DFT results

r²SCAN gives W4Mo3 in I4/mmm, #139 a shortest Mo–Mo bond length of 2.73 Å and a NN W–Mo separation of 2.74 Å.

r²SCAN predicts that TiTa in P2_1/m, #11 has a shortest Ti–Ti bond length of 2.68 Å and a NN Ti–Ta separation of 2.73 Å.

r²SCAN predicts that PdIrTeO6 in P-31c, #163 has a NN Te–O separation of 1.96 Å, a NN Ir–O separation of 1.99 Å and a NN Pd–O separation of 2.22 Å.

r²SCAN predicts that Li2PtH4 in I4/mmm, #139 has a NN Pt–H separation of 1.64 Å and a NN Li–H separation of 2.22 Å.

r²SCAN predicts that Zr2Ti3Cu2 in R3m, #160 has a NN Ti–Cu separation of 2.47 Å and a NN Zr–Cu separation of 2.77 Å.

r²SCAN gives V3W3Sn2 in R32, #155 a NN V–W separation of 2.51 Å and a NN V–Sn separation of 2.75 Å.

r²SCAN gives Ti7As2S2 in Imm2, #44 a NN Ti–S separation of 2.41 Å and a NN Ti–As separation of 2.55 Å.

r2SCAN+rVV10 predicts that Ba2SrBiN in P4/mmm, #123 has a NN Sr–N separation of 2.63 Å, a NN Ba–N separation of 2.75 Å and a NN Ba–Bi separation of 3.80 Å.

r²SCAN predicts that PtCuIn4 in P4/mmm has a NN Cu–In separation of 2.74 Å and a NN Pt–In separation of 2.77 Å.

r²SCAN predicts that ZrPdAl in P6_3/mmc, #194 has a NN Pd–Al separation of 2.64 Å and a shortest Zr–Zr bond length of 2.85 Å.

r2SCAN+rVV10 gives Fr2KTlCl6 in Fm-3m, #225 a NN Tl–Cl separation of 2.58 Å, a NN K–Cl separation of 2.93 Å and a NN Fr–Cl separation of 3.90 Å.

r2SCAN+rVV10 predicts that Ag2SbTe2 in P-1, #2 has a NN Ag–Te separation of 2.74 Å, a NN Sb–Te separation of 2.82 Å and a shortest Ag–Ag bond length of 2.85 Å.